{"formula": "clean Si(001)-2×1 with +3.0% in-plane biaxial strain", "case": "neutral In atom on Si's site, 2.51 nm² cell", "xc": "r2SCAN+rVV10", "remark": "this method missed its lab check; a bare dimer is flat rather than buckled in some state; a structure isn't fully relaxed; includes a rearrangement of the surface; on this stretched face a flat dimer may be lower; the reference has a trapped carrier, so it depends on that one's depth", "segregation energy from layer 9 to layer 2, negative if favorable [eV]": -0.91, "segregation energy to the 3rd atomic layer from the 9th, under a dimer row (negative = energetically favored) [eV]": -0.94, "E_seg, 9th → 4th layer, under a dimer row (negative if favorable) [eV]": -1.57}
{"formula": "4H-silicon carbide", "sg": "No. 186", "case": "As_Si-Ge_Si, 4H polytype, charge +1, on the Si site with 4 C at 1.88 to 1.89 Å and the Si site with 4 C at 1.89 to 1.90 Å, atom: C with 2 Si at 1.89 Å, 1 As at 1.91 Å and 1 Ge at 1.98 Å, 1.9 Å from the defect", "xc": "r2SCAN ΔSCF", "remark": "such values missed their lab check", "C 1s BE shift referenced to the same crystallographic site in the pristine host [eV]": 1.13, "C 1s core-level shift with respect to the site-averaged pristine bulk value [eV]": 1.11, "initial-state component of the carbon 1s XPS chemical shift, referenced to the same crystallographic site in the defect-free host [eV]": 1.35, "final-state term of the C 1s CLS (referenced to the equivalent site in the defect-free bulk) [eV]": -0.22}